With MACE-MPA-0+D3(BJ) (machine-learned potential), we obtain for Mg5Zn3Se8 in R3m a cell volume per atom of 19.4 Å3/atom.

With DFT-r2SCAN, we obtain for TaGeSi in P4/mmm, No. 123 (lattice parameters set to WGeSi values) a mean density of states in a window of roughly ±0.2 eV centred on EF of 0.233 states/eV per atom.

With DFT-PBEsol, we obtain for WHfSi2O8 in Imm2 (+2% biaxial strain in the (001) plane) a cell volume per atom of 10.1 Å3/atom.

With PW91, we obtain for B2 CoFe in Pm-3m, No. 221 (remark: doubtful) a total magnetic moment per atom of 0.11 μB/atom. In the lab, CoFe (Pm-3m) shows a saturation moment per atom of 2.4 μB (nearly complete atomic order).